transition-state theory with Eckart tunneling on PBE0-D3(BJ)//ωB97X-D3(BJ) predicts that the gas-phase reaction MoOF4 + Si(OH)(OSiH3)3 → MoO(OH)F3 + SiF(OSiH3)3 (second reactant: a molecular model of a lone silanol; surface modeled: silica) (remark: not checked against measurements) has a log₁₀ of the rate coefficient in cm³ molecule⁻¹ s⁻¹ at 100 °C in the high-pressure limit of -20.0, a log₁₀ of the rate coefficient in cm³ molecule⁻¹ s⁻¹ at 200 °C in the high-pressure limit of -19.3, a log₁₀ of the rate coefficient in cm³ molecule⁻¹ s⁻¹ at 300 °C in the high-pressure limit of -18.8 and a log₁₀ of the rate coefficient in cm³ molecule⁻¹ s⁻¹ at 400 °C in the high-pressure limit of -18.5.